ordered AlP0.4Sb0.6 (#119), neutral aluminum monovacancy (site 2 of 3), 50-atom cell / r²SCAN / mean outward relaxation of the nearest neighbours around the defect -0.323 Å / maximum host-atom displacement 0.382 Å
(1 1 0) BaNb2O6 surface (#12), 10.8 Å film / GGA-PBEsol / ionization potential 6.69 eV